Calculated properties

Crystal & Space group & Case & Method & Ionization energy [eV] \\
\hline
orthorhombic Cs$_{2}$TeOF$_{4}$ & No. 63 & (010) surface plane & r2SCAN+rVV10 & 5.7 \\
monoclinic Tl$_{2}$Ti$_{4}$O$_{9}$ & No. 12 & (100) surface plane & r2SCAN & 5.8 \\
monoclinic CdZn$_{2}$S$_{3}$ & No. 9 & (010) surface plane & r2SCAN & 6.2 \\
monoclinic CuPt$_{2}$S$_{4}$ & No. 10 & (001) surface plane & r2SCAN & 5.3 \\
olivine-type Mg2SiS4 & Pnma & (100) surface & r2SCAN & 6.8 \\
cubic Cu$_{6}$ZrO$_{8}$ & No. 225 & (110) surface plane & r2SCAN & 5.1 \\
Gd$_{2}$Ti$_{2}$O$_{7}$ pyrochlore & - & (110) surface plane & r2SCAN & 5.8 \\
rhombohedral SrAl$_{2}$Sb$_{2}$O$_{7}$ & No. 155 & (0001) surface plane & r2SCAN & 5.0 \\